At the r²SCAN+U level, CsCoO<sub>2</sub> (cesium cobalt oxide) (P4/nmm) shows a formation energy per atom of -1.34 eV atom⁻¹.
At the r²SCAN level, W6Ni6C (Fd-3m) shows a formation energy per atom of -0.07 eV atom⁻¹.
According to r²SCAN, Ra(N3)2 (P21/m) has a formation energy per atom of -0.20 eV atom⁻¹.
According to PBE, Ba5I8Cl2 (Immm) has a formation energy per atom of -1.96 eV atom⁻¹.
At the r²SCAN+U level, Sr₃LaCrTc₃O₁₂ (P1, #1) shows a formation energy per atom of -2.68 eV atom⁻¹.
According to r²SCAN+rVV10, Li<sub>4</sub>Ag<sub>2</sub>Ga intermetallic (Cmmm) has a formation energy per atom of -0.15 eV atom⁻¹.
According to r²SCAN, CsHf<sub>3</sub>TlBi<sub>4</sub> intermetallic (P6/mmm) (spin-restricted) has a formation energy per atom of -0.21 eV atom⁻¹.
At the r²SCAN+rVV10 level, BrCaCl (Pnma) shows a formation energy per atom of -2.54 eV atom⁻¹.
At the r²SCAN level, Si5O7Cl6 (C2) shows a formation energy per atom of -2.35 eV atom⁻¹.
According to r²SCAN, Ce<sub>2</sub>W<sub>9</sub>O<sub>28</sub> (cerium tungsten oxide) (I4/mmm) has a formation energy per atom of -2.47 eV atom⁻¹.
According to r²SCAN, SrRh<sub>2</sub>B<sub>2</sub> (strontium rhodium boride) (Fddd) has a formation energy per atom of -0.65 eV atom⁻¹.
According to HSEsol, Nb<sub>2</sub>S<sub>9</sub> (niobium sulfide) (C2) has a formation energy per atom of -0.56 eV atom⁻¹.
According to r²SCAN+U, Ba<sub>2</sub>CoO<sub>3</sub> (barium cobalt oxide) (Cmcm) has a formation energy per atom of -2.19 eV atom⁻¹.
According to r²SCAN, LuScCm<sub>2</sub>O<sub>6</sub> (P2<sub>1</sub>/c) has a formation energy per atom of -3.68 eV atom⁻¹.
At the r²SCAN level, NaCaYS3 (Imm2) shows a formation energy per atom of -2.23 eV atom⁻¹.
According to r²SCAN+rVV10, Na<sub>3</sub>Mn<sub>2</sub>OsH<sub>9</sub> (sodium manganese osmium hydride) (R32) has a formation energy per atom of -0.21 eV atom⁻¹.
At the r²SCAN level, FeRhSb (iron rhodium antimonide) (F-43m) shows a formation energy per atom of -0.23 eV atom⁻¹.
At the r²SCAN+rVV10 level, Rb2Au2P2Se6 (C2/m) shows a formation energy per atom of -0.57 eV atom⁻¹.
According to PBE, CaFeAlTe4 (P3m1) has a formation energy per atom of -0.50 eV atom⁻¹.
According to r²SCAN, monoclinic MoO<sub>2</sub> has a formation energy per atom of -2.11 eV atom⁻¹. In experiments on it, the formation enthalpy is -139.5 kcal/mol (298 K).
At the r²SCAN level, KHg4 (I4/mmm) (no spin) shows a formation energy per atom of -0.20 eV atom⁻¹. When KHg4 (phase not stated) is measured, the formation enthalpy is -21.5 kcal/mol, or -0.186 eV/atom (298 K).
At the r²SCAN+D4 level, BiF<sub>2</sub>S<sub>2</sub>Sb (P2<sub>1</sub>) shows a formation energy per atom of -1.28 eV atom⁻¹.
At the r²SCAN+U level, FeTiSiO5 (C2/c) shows a formation energy per atom of -2.77 eV atom⁻¹.
At the r²SCAN+rVV10 level, LiBa<sub>2</sub>AuSb<sub>2</sub> (lithium barium gold antimonide) (Pmmn) shows a formation energy per atom of -1.10 eV atom⁻¹.
At the r²SCAN level, La<sub>2</sub>Ni<sub>3</sub>Th<sub>2</sub>O<sub>10</sub> (lanthanum nickel thorium oxide) (I4/mmm) shows a formation energy per atom of -2.77 eV atom⁻¹.
According to r²SCAN+U, MnFeCr<sub>2</sub>O<sub>8</sub> (manganese iron chromium oxide) (Pmma) has a formation energy per atom of -1.78 eV atom⁻¹.
According to r²SCAN, TmP<sub>5</sub> (thulium phosphide) (P2<sub>1</sub>/m) has a formation energy per atom of -0.63 eV atom⁻¹.
According to r²SCAN, MoReFeB<sub>2</sub> (molybdenum rhenium iron boride) (Cmmm) has a formation energy per atom of -0.35 eV atom⁻¹.
At the r²SCAN level, BNaO<sub>4</sub>Si (P6<sub>3</sub>) (spin-restricted) shows a formation energy per atom of -2.70 eV atom⁻¹.
At the r²SCAN+U level, LiMnGaF<sub>7</sub> (lithium manganese gallium fluoride) (P-1) shows a formation energy per atom of -2.91 eV atom⁻¹.
At the r²SCAN level, Li<sub>2</sub>MgO<sub>4</sub>Si (P2/m) shows a formation energy per atom of -2.65 eV atom⁻¹.
According to r²SCAN, AgAsSe<sub>2</sub> (R-3m) has a formation energy per atom of -0.08 eV atom⁻¹. In the lab, AgAsSe2 (phase not stated) shows a formation enthalpy of -54.4 kJ/mol (298 K, EMF).